MACE-MPA-0 (machine-learned potential) run on strontium calcium zinc silicide (SrCaZn2Si2) [P-3m1] finished: E_form = -0.44 eV per atom
DFT (r2SCAN) run on Cd2C [Fm-3m] finished: V/N = 16.5 Å³ per atom
DFT (r2SCAN) run on Ti2PtPdGa2 [P-6m2], at 8 GPa finished: electronic density of states near the Fermi level (within about 0.2 eV) = 0.552 states/eV per atom
MACE-MPA-0 (machine-learned potential) run on intermetallic PtAu2Cu4 [I4/mmm] finished: C44 = 70.68 GPa, Poisson's ratio (Hill) = 0.337, longitudinal wave velocity of the polycrystalline aggregate = 3.893 km/s, shear sound speed (polycrystalline) = 1.932 km/s, θ_D from elastic constants = 257.2 K